crystal; symmetry; case; method; mean nearest-neighbour distance [Å]; slab thickness between the outermost nuclei [Å]; shortest interatomic distance [Å]
sodium yttrium sulfide (NaYS2); R-3m, rhombohedral; (11-20)-oriented surface, 6.0 Å film; r2SCAN; 2.682; 4.006; 2.600